| Formula | Symmetry | Theory | Calculated smallest direct gap [eV] |
|---|---|---|---|
| Hf₂N₂Se | Immm, orthorhombic | r2SCAN | 2.374 |